Calculated properties

pristine (010) face of beta-Ga2O3, band of the symmetric Si-C stretch of CH3 bonded to Si (one mode per cell) at the reacting site after the step SiMe3(NMe2) → SiMe3* + NMe2*, 1.4 nm² cell by rev-vdW-DF2 (remark: such values missed their lab check in r2SCAN+rVV10; the product may have lower forms) => harmonic wavenumber 606 cm-1
thermal-mode ALD Rh on Rh(100) (precursor: Rh(2,4-pentanedionate)(CO)2, co-reactant: Al(CH3)3), doses: 10 Pa for 2 s then 100 Pa for 10 s, with 5 s purges, acac: acetylacetonate by a mean-field microkinetic model on rev-vdW-DF2 (worse than guessing on published processes) (remark: this model missed its lab check; the model has no sink for the precursor's carbon, so any that stays limits growth; saturation is unsure, as dense layers rebuild the surface; no growth of Rh, with solid C favoured; that may be false, as this functional puts deposition too far uphill) => net Rh growth per cycle (100 °C) 0.00 atoms/nm², net Rh growth per cycle (200 °C) 0.00 atoms/nm², net Rh growth per cycle (300 °C) 0.00 atoms/nm², net Rh growth per cycle (400 °C) 0.00 atoms/nm²